DFT results

According to r2SCAN meta-GGA, H interstitial near the o-HfO2(100)/a-SiO2 interface (0.7 Å into the amorphous SiO2 from interface 1, bonded to 1 O at charge +1, bonded to 1 Si at charge -1) (remark: one site in one model; the same calculation in HSE06 missed its lab check) has an E(+1/-1) − Ev, orthorhombic HfO2 of 3.20 eV.